Formula & Space group & System & Functional & Site-averaged oxygen 1s XPS binding energy by the HSE06 core-hole method [eV] \\
\hline
Al8 Ba4 O15 & P6322 & element: O & HSE06, with a core hole and no reference & 529.14 \\